{"compound": "orthorhombic MnCoF4", "space_group": "Cmm2, #35", "system": "-0.8% [010] uniaxial strain", "method": "MACE-MPA-0 (machine-learned potential)", "strain energy [meV per atom]": 0.357, "uniaxial tensile stress (negative in compression) [GPa]": -1.073}
{"compound": "cubic KSe4Cl", "space_group": "F-43m, #216", "system": "under an applied pressure of 4.5 GPa", "method": "PBE+D3(BJ)", "volume per atom [Å³ per atom]": 34.0}
{"compound": "trigonal ordered Mg0.5Zn0.5O", "space_group": "P3m1, #156", "system": "under an applied pressure of 4 GPa", "method": "DFT-PBEsol", "remark": "without LO-TO splitting", "top zone-centre optical mode [cm-1]": 564}
{"compound": "Ga6P5As", "space_group": "R3", "method": "GFN1-xTB (tight binding)", "volume per atom [Å³ per atom]": 22.7}
{"compound": "cubic Pt2CuHg", "space_group": "Fm-3m, #225", "method": "PET-MAD-S 1.6 (machine-learned potential)", "remark": "without LO-TO splitting", "top zone-centre optical mode [cm-1]": 155}
{"compound": "TiSi3O8", "space_group": "C2", "method": "MACE-MPA-0 (machine-learned potential)", "volume per atom [Å³ per atom]": 17.2}
{"compound": "trigonal Ti3Mo3C4Si2", "space_group": "P3m1, #156", "system": "under biaxial strain of +1.6% in the (0001) plane", "method": "PW91", "calculated band-gap energy [eV]": 0.00}
{"compound": "HgCdOSe", "space_group": "P3m1", "method": "DFT-PBE", "average DOS within approximately ±0.2 eV of the Fermi level [states/eV per atom]": 0.190, "mean Fermi speed [10⁵ m/s]": 2.320}
{"compound": "Ru3Ni2", "space_group": "P-3m1", "method": "MACE-MPA-0 (machine-learned potential)", "volume per atom [Å³ per atom]": 13.9}
{"compound": "trigonal VMoN2", "space_group": "P-3m1, #164", "method": "DFT-PBEsol", "average DOS within approximately ±0.2 eV of the Fermi level [states/eV per atom]": 0.469, "mean Fermi speed [10⁵ m/s]": 4.967}
{"compound": "tetragonal PTO", "space_group": "P4mm, #99", "system": "-0.5% [001] uniaxial strain", "method": "PET-MAD-S 1.6 (machine-learned potential)", "strain energy [meV per atom]": 0.007, "uniaxial tensile stress (negative in compression) [GPa]": -0.058}
{"compound": "trigonal Ag2PdSn", "space_group": "P3m1, #156", "method": "DFT-r2SCAN", "mean Fermi speed [10⁵ m/s]": 7.238}